Computed values

MnNi3Y2 (space group P-3m1, trigonal) was studied in r2SCAN, where its ΔH_f equals -0.27 eV atom⁻¹. Be4C6K6O19 (space group R-3, rhombohedral) was studied in diffusion Monte Carlo on cohesion (with LDA's fixed nodes), where its cohesive energy E_coh from diffusion quantum Monte Carlo equals 5.41 eV atom⁻¹.